Crystal, Symmetry, System, Functional, Surface energy [J/m2]
Mn3Pd5Sn2, R-3m, (10-17) surface plane, r²SCAN, 1.21
PaHfTc2, Fm-3m, (311) surface plane, r2SCAN+rVV10, 2.22